Computed values

crystal	system	theory	remark	transition level (2+/0) below E$_c$ [eV]	transition level (2+/0) above E$_v$ [eV]
hole-induced peroxide defect in amorphous InGaZnO$_4$ (self-trapped holes, net charge +2)	on atoms within a few Å of an O site at the top of the valence band, originally bonded to Ga at 1.79 Å, Zn at 1.90 Å, Zn at 2.05 Å	r2SCAN	a learned potential made the glass; not checked against measurements, and a related check on crystals missed; one site in one model; the holes would rather be in the valence band	1.45	-0.19